Calculated properties

## a free-standing (101) film of 8 cation layers cut from non-polar orthorhombic (Pbcn) Hf0.5Zr0.5O2, indexed on a 4.9 × 5.7 × 5.2 Å cell, Hf and Zr in alternate planes, with 2 H2O taken up on each face per 41 Å² cell
r2SCAN+rVV10 results
remark: not checked against measurements; it may have no barrier to the lower form; sensitive to the arrangement of H; only metastable
mean cation Bader charge in cation layer 7 (counted from the face with the higher vacuum level): 2.69 e
mean cation Bader charge in cation layer 8 (counted from the face with the higher vacuum level): 2.65 e